Computed values

[LDA on r2SCAN+rVV10 geometries] a free-standing (100) film of 8 cation layers cut from tetragonal (P42/nmc) HfO2, indexed on a 3.6 × 3.6 × 5.2 Å cell, with 3 × (O replaced by 2 F) on each face per 37 Å² cell (remark: not checked against measurements; it may have no barrier to the lower form; rough, as the bare film leaves this phase; only metastable): energy change from the bare film (per O replaced by 2 F, taking up HF and giving off H2O, negative if favorable) = -1.765 eV
[r2SCAN+rVV10] free-standing (112) slab of tetragonal (P42/nmc) Hf0.5Zr0.5O2 with 8 cation layers, indexed on a 3.6 × 3.6 × 5.2 Å cell, Hf and Zr in alternate planes, with 1 H2O taken up on each face per 37 Å² cell (remark: this method missed its lab check; it may have no barrier to the lower form; rough, as the bare film leaves this phase; only metastable): energy change from the bare film (per H2O taken up, negative if favorable) = -2.005 eV